Computed values

We ran PBEsol on HSE06 geometries on N on O's site next to a vacancy of O in rutile GeO2 in P42/mnm (charge 0, spin 1/2, about C2v symmetry, nucleus: Ge with 1 N at 1.80 Å and 4 O at 1.82 to 1.93 Å, 3.65 Å from the atom with the most spin, mean of 2 alike) (remark: this charge is never the stable one) and found that its germanium-73 quadrupole coupling constant (QCC) is 59.1 MHz and its integrated spin magnetization in the atom's Voronoi volume is 0.118 electrons.